Calculated properties

At the r2SCAN+rVV10, for the best-conducting or the mean polarisation level, ScRhP in No. 62 shows a lowest plasmon energy for the most conductive or the average polarisation of 20.16 eV.
At the r2SCAN, for the best-conducting or the mean polarisation level, LiSb2 in No. 123 shows a lowest plasmon energy for the most conductive or the average polarisation of 4.51 eV.
According to r2SCAN, for the best-conducting or the mean polarisation, CaAu in No. 62 (remark: above a zero of ε1 at 2.84 eV that is too damped to count) has a lowest plasmon energy for the most conductive or the average polarisation of 7.98 eV.
At the r2SCAN, for the best-conducting or the mean polarisation level, CaPt2Si2 in No. 139 shows a lowest plasmon energy for the most conductive or the average polarisation of 18.24 eV.
At the r2SCAN, for the best-conducting or the mean polarisation level, CaGaSi in No. 187 (remark: above a zero of ε1 at 0.94 eV that is too damped to count) shows a lowest plasmon energy for the most conductive or the average polarisation of 13.70 eV.
At the r2SCAN, for the best-conducting or the mean polarisation level, IrI3F2 in No. 12 shows a lowest plasmon energy for the most conductive or the average polarisation of 4.14 eV.
According to PBEsol, for the best-conducting or the mean polarisation, CaTi2Al14Si6 in No. 227 (wavelength: 555, thickness: 10) has a lowest plasmon energy for the most conductive or the average polarisation of 16.33 eV.
At the r2SCAN, for the best-conducting or the mean polarisation level, SrCd5Zn2 in No. 71 shows a lowest plasmon energy for the most conductive or the average polarisation of 9.34 eV.
At the PBE, for the best-conducting or the mean polarisation level, Sc2NF2 in No. 164 (wavelength: 633, thickness: 10) shows a lowest plasmon energy for the most conductive or the average polarisation of 2.05 eV and an interband onset energy (interband ε₂ = 1, best-conducting or average polarisation) of 2.22 eV.
At the PBEsol, for the best-conducting or the mean polarisation level, SrIn4 in No. 87 (wavelength: 633, thickness: 10) shows a lowest plasmon energy for the most conductive or the average polarisation of 10.61 eV.
According to r2SCAN, for the best-conducting or the mean polarisation, Th7P8 in No. 225 (remark: above a zero of ε1 at 1.23 eV that is too damped to count) has a lowest plasmon energy for the most conductive or the average polarisation of 12.32 eV.
According to PBEsol, for the best-conducting or the mean polarisation, Li3CaHg2 in P6/mmm (wavelength: 555, thickness: 10) has a lowest plasmon energy for the most conductive or the average polarisation of 4.14 eV.
According to PBEsol, for the best-conducting or the mean polarisation, Mg3Ge in No. 225 (wavelength: 250, thickness: 10) has a lowest plasmon energy for the most conductive or the average polarisation of 12.71 eV.
At the r2SCAN, for the best-conducting or the mean polarisation level, BaSn2Bi in No. 123 shows a lowest plasmon energy for the most conductive or the average polarisation of 11.00 eV.
At the r2SCAN, for the best-conducting or the mean polarisation level, SrAu2Ga2 in No. 129 shows a lowest plasmon energy for the most conductive or the average polarisation of 11.73 eV.
At the PBE, for the best-conducting or the mean polarisation level, Li2MgSn2 in I4/mmm (wavelength: 300, thickness: 10) shows a lowest plasmon energy for the most conductive or the average polarisation of 12.68 eV.
At the PBE, for the best-conducting or the mean polarisation level, Ga4Al6Sn in No. 139 (wavelength: 633, thickness: 10) shows a lowest plasmon energy for the most conductive or the average polarisation of 14.20 eV.
According to r2SCAN, for the best-conducting or the mean polarisation, Ca3Pd in No. 63 has a lowest plasmon energy for the most conductive or the average polarisation of 9.30 eV.
At the r2SCAN, for the best-conducting or the mean polarisation level, LiPt4In4 in No. 166 shows a lowest plasmon energy for the most conductive or the average polarisation of 11.98 eV.
According to PBEsol, for the best-conducting or the mean polarisation, SrCd2In in P4/mmm (wavelength: 532, thickness: 10) has a lowest plasmon energy for the most conductive or the average polarisation of 8.50 eV.
According to PBEsol, for the best-conducting or the mean polarisation, ScCoNiSi2 in No. 119 (wavelength: 633, thickness: 10) (remark: above a zero of ε1 at 1.82 eV that is too damped to count) has a lowest plasmon energy for the most conductive or the average polarisation of 18.65 eV.
At the r2SCAN+rVV10, for the best-conducting or the mean polarisation level, BaBiI in No. 129 shows a lowest plasmon energy for the most conductive or the average polarisation of 2.30 eV.
At the PBEsol, for the best-conducting or the mean polarisation level, LiZnGa in No. 156 (wavelength: 300, thickness: 10) shows a lowest plasmon energy for the most conductive or the average polarisation of 12.27 eV.
According to r2SCAN+rVV10, for the best-conducting or the mean polarisation, Na8Ni3Ga4 in No. 164 has a lowest plasmon energy for the most conductive or the average polarisation of 10.00 eV.
According to r2SCAN, for the best-conducting or the mean polarisation, monoclinic Nb6C5 in C2/m (remark: above a zero of ε1 at 0.99 eV that is too damped to count) has a lowest plasmon energy for the most conductive or the average polarisation of 23.03 eV.
According to r2SCAN+rVV10, for the best-conducting or the mean polarisation, Mg4Rh2ZnSn in No. 123 has a lowest plasmon energy for the most conductive or the average polarisation of 15.68 eV.
According to r2SCAN, for the best-conducting or the mean polarisation, Ca2MgTl3 in No. 164 has a lowest plasmon energy for the most conductive or the average polarisation of 10.68 eV.
At the r2SCAN, for the best-conducting or the mean polarisation level, ThAu2Al2 in No. 139 (remark: above a zero of ε1 at 1.30 eV that is too damped to count) shows a lowest plasmon energy for the most conductive or the average polarisation of 14.45 eV.
According to PBE, for the best-conducting or the mean polarisation, CaPd2In in No. 225 (wavelength: 633, thickness: 10) has a lowest plasmon energy for the most conductive or the average polarisation of 10.99 eV.
At the r2SCAN, for the best-conducting or the mean polarisation level, ThSb in No. 225 shows a lowest plasmon energy for the most conductive or the average polarisation of 11.01 eV.
According to r2SCAN, for the best-conducting or the mean polarisation, B1 NbC (remark: above a zero of ε1 at 2.15 eV that is too damped to count) has a lowest plasmon energy for the most conductive or the average polarisation of 17.87 eV.
According to r2SCAN, for the best-conducting or the mean polarisation, MgPtSi in No. 62 (remark: above a zero of ε1 at 3.73 eV that is too damped to count) has a lowest plasmon energy for the most conductive or the average polarisation of 19.24 eV.